DFT-HSE06 gives AlScSeS2 (Cmc2_1, no. 36) a magnetic moment per atom of 0.0 μ_B/atom.
r²SCAN+rVV10 gives UTh3C4 (P4/mmm, no. 123) a magnetic moment per atom of 0.0 μ_B/atom.